Computed values

1. amorphous InGaZnO4, O atom (bonded to 1 In, 1 Ga and 1 Zn; 2.87 Å from the defect) at an O vacancy holding one H (charge +1; as H on metal; the missing O was bonded to 1 In, 2 Ga and 1 Zn; nearest metals Zn at 2.0 Å, Ga at 2.2 Å, In at 2.3 Å, Zn at 3.3 Å and Ga at 3.4 Å): r²SCAN (remark: such values missed their lab check; a learned potential made the glass; includes a lasting rearrangement of the glass) quadrupole coupling C_Q of ¹⁷O 5.47 MHz, field-gradient asymmetry η 0.15